First-principles data

crystal, system, method, remark, result
"Pca2₁ HfO2 with 6.25% Sc on cation sites, compensated by vacancies on 1.56% of O sites", "(001)-oriented film, ε = -2% (biaxial), one Hf30Sc2O63 special quasirandom structure, monodomain, x1 along the long cell axis, x3 along P referenced to fluorite", DFT (LDA), not checked against measurements, "piezoelectric charge constant d33,f of a clamped film, perpendicular to the film plane -1.81 pm/V"
polar orthorhombic (Pca21) Hf0.5Zr0.5O2 with Ca on 3.12% of the cation sites and compensating vacancies on 1.56% of the O sites, "(111) film at -3% biaxial strain, one quasi-random Zr16Hf15CaO63 cell, single domain, axis 1 the long one and 3 along the polarization as counted from fluorite", DFT-PBEsol, not checked against measurements, "piezoelectric charge constant d33,f of a clamped film, perpendicular to the film plane -5.61 pm/V"
Sc-doped wurtzite AlN with Sc on 41.7% of cation sites, "(0001) film, -2% biaxial strain, one Al28Sc20N48 SQS, single-domain", DFT-r2SCAN, not checked against measurements, "piezoelectric charge constant d33,f of a clamped film, perpendicular to the film plane 7.99 pm/V"
In-doped wurtzite AlN with In on 8.33% of cation sites, "(0001) film, +2% biaxial strain, one Al44In4N48 SQS, single-domain", DFT-PBEsol, the same calculation in r2SCAN+rVV10 missed its lab check, "piezoelectric charge constant d33,f of a clamped film, perpendicular to the film plane 6.50 pm/V"
Lu-doped wurtzite AlN with Lu on 8.33% of cation sites, "(0001) film, +1% biaxial strain, one Al44Lu4N48 SQS, single-domain", DFT-PBEsol, the same calculation in r2SCAN+rVV10 missed its lab check, "piezoelectric charge constant d33,f of a clamped film, perpendicular to the film plane 7.27 pm/V"
"Pca2₁ ZrO2 with 3.12% Sr on cation sites, compensated by vacancies on 1.56% of O sites", "(001)-oriented film, ε = +2% (biaxial), one Zr31SrO63 special quasirandom structure, monodomain, x1 along the long cell axis, x3 along P referenced to fluorite", DFT-r2SCAN, not checked against measurements, "piezoelectric charge constant d33,f of a clamped film, perpendicular to the film plane -6.42 pm/V"
Mg-doped wurtzite ZnO with Mg on 33.3% of cation sites, "(0001) film, -1% biaxial strain, one Zn32Mg16O48 SQS, single-domain", DFT-PBEsol, the same calculation in r2SCAN+rVV10 missed its lab check, "piezoelectric charge constant d33,f of a clamped film, perpendicular to the film plane 5.81 pm/V"
polar orthorhombic Hf0.5Zr0.5O2 (space group 29) with a cation-site Sn fraction of 18.8%, "zero stress, single Hf13Zr13Sn6O64 SQS, single domain, axis 1 ∥ long axis, axis 3 ∥ P (fluorite reference)", DFT-PBEsol, not checked against measurements, "effective thin-film piezoelectric constant d33,f, clamped in plane, along c -7.28 pm/V"
polar orthorhombic (Pca21) HfO2, "(111) film at +3% biaxial strain, single domain, axis 1 the long one and 3 along the polarization as counted from fluorite", r2SCAN+rVV10, not checked against measurements, "piezoelectric charge constant d33,f of a clamped film, perpendicular to the film plane -0.38 pm/V"
wurtzite AlN with B on 16.7% of the cation sites, "(0001) film at +1% biaxial strain, one quasi-random Al40B8N48 cell, single domain", r2SCAN+rVV10, this method missed its lab check, "piezoelectric charge constant d33,f of a clamped film, perpendicular to the film plane 3.96 pm/V"
polar orthorhombic (Pca21) HfO2 with Si on 6.25% of the cation sites, "(111) film at -1% biaxial strain, one quasi-random Hf30Si2O64 cell, single domain, axis 1 the long one and 3 along the polarization as counted from fluorite", DFT (LDA), not checked against measurements, "piezoelectric charge constant d33,f of a clamped film, perpendicular to the film plane -2.26 pm/V"
Gd-doped wurtzite GaN with Gd on 16.7% of cation sites, "(0001) film, +1% biaxial strain, one Ga40Gd8N48 SQS, single-domain", DFT-r2SCAN, the same calculation in r2SCAN+rVV10 missed its lab check, "piezoelectric charge constant d33,f of a clamped film, perpendicular to the film plane 4.90 pm/V"
"Pca2₁ HfO2 with 3.12% Sr on cation sites, compensated by vacancies on 1.56% of O sites", "(001)-oriented film, ε = -1% (biaxial), one Hf31SrO63 special quasirandom structure, monodomain, x1 along the long cell axis, x3 along P referenced to fluorite", DFT-PBEsol, not checked against measurements, "piezoelectric charge constant d33,f of a clamped film, perpendicular to the film plane -2.74 pm/V"
wurtzite Al0.67Sc0.33N with Y on 16.7% of the cation sites, "(0001) film at +1% biaxial strain, one quasi-random Al24Sc16Y8N48 cell, single domain", DFT-PBEsol, the same calculation in r2SCAN+rVV10 missed its lab check, "piezoelectric charge constant d33,f of a clamped film, perpendicular to the film plane 26.32 pm/V"
B-doped wurtzite Al0.67Sc0.33N with B on 16.7% of cation sites, "(0001) film, -3% biaxial strain, one Al24Sc16B8N48 SQS, single-domain", r2SCAN+rVV10, this method missed its lab check, "piezoelectric charge constant d33,f of a clamped film, perpendicular to the film plane 5.17 pm/V"
zirconium-doped wurtzite AlN (6.25% of the cation sites) with 2.08% compensating cation vacancies, "(0001) film, +3% biaxial strain, one Al44Zr3N48 SQS, single-domain", DFT-PBEsol, the same calculation in r2SCAN+rVV10 missed its lab check, "piezoelectric charge constant d33,f of a clamped film, perpendicular to the film plane 14.35 pm/V"